Calculated properties

LiSrBiMoO₆ (R3) | r2SCAN | mass density: 6.52 g/cm^3 | energy above the convex hull of competing phases: 103 meV per atom | cohesive energy: 5.04 eV/atom